Compound; System; Method; Remark; Result
the reaction CHCHC(CCH)CHC* → CHCC(CH)CHC* + CH* on Ru(10-15); -; optB88-vdW//rev-vdW-DF2; the same calculation in rev-vdW-DF2 missed its lab check; Ea from the adsorbed reactant 1.28 eV
NHN(ads) → N2(ads) + H(ads) on the Ir(111) surface; -; optB88-vdW//rev-vdW-DF2; "the same calculation in rev-vdW-DF2 missed its lab check; the saddle is mainly another motion than the bond's breaking"; Ea from the adsorbed reactant 0.64 eV
SiF* + * → F* + Si* on Mo(321), with * a surface site; -; rev-vdW-DF2; this method missed its lab check; Ea from the adsorbed reactant 0.50 eV
cleavage of chlorine from surface-bound SiCl2I, with SiClI and Cl both staying adsorbed, on Mo3Si(110) terminated by silicon; -; rev-vdW-DF2; this method missed its lab check; Ea from the adsorbed reactant 0.35 eV
CHNH* → CH* + NH* on W(110); -; RPBE//rev-vdW-DF2; -; Ea from the adsorbed reactant 0.53 eV
reaction Al(C2H5)(Cp)* → Al(Cp)* + C2H5* on Al-terminated γ-TiAl(110); -; r²SCAN+rVV10//rev-vdW-DF2; "the same calculation in rev-vdW-DF2 missed its lab check; the saddle has no imaginary mode on a rigid slab; the slab's lower magnetic state isn't used"; Ea from the adsorbed reactant 0.04 eV
the reaction HCOOH* → CHOH* + O* on Rh(111) precovered with 6.0 Cl per nm²; 1.01 nm² cell; RPBE//rev-vdW-DF2; the reactant is unbound in this method, so this means little; Ea from the adsorbed reactant 1.77 eV
reaction Ti(N(CH3)2)4* → Ti(CH3NCH2)(N(CH3)2)3* + H* on Si-terminated C54-TiSi2(111); -; rev-vdW-DF2; "this method missed its lab check; the barrier may be too low, as DFT didn't follow the whole path"; "Ea from the adsorbed reactant 1.24 eV; apparent activation energy relative to the gas-phase reactant -0.62 eV"
breakdown of CH3OH already adsorbed on Al/Ni-terminated NiAl(110) into CH3* and OH*; -; rev-vdW-DF2; "this method missed its lab check; a structure isn't fully relaxed"; "Ea from the adsorbed reactant 1.35 eV; apparent activation energy relative to the gas-phase reactant 0.63 eV"
reaction Al(iPr-amd)I2* → Al(iPr-amd)I* + I* on Al-terminated θ-CuAl2(001); iPr-amd: N,N'-diisopropylacetamidinate; r²SCAN+rVV10//rev-vdW-DF2; the same calculation in rev-vdW-DF2 missed its lab check; "Ea from the adsorbed reactant 0.14 eV; apparent activation energy relative to the gas-phase reactant -1.36 eV"
dissociation of adsorbed SiCl2I2 into adsorbed SiClI2 and Cl on Mo/Si-terminated tetragonal MoSi2(110); -; RPBE//rev-vdW-DF2; -; "Ea from the adsorbed reactant 0.27 eV; apparent activation energy relative to the gas-phase reactant -0.87 eV"
the reaction SiOCH(CH2N(CH3)2)(CH3)* → dmap* + Si* on Cu(111); dmap: 1-dimethylamino-2-propoxide; rev-vdW-DF2; this method missed its lab check; Ea from the adsorbed reactant 1.15 eV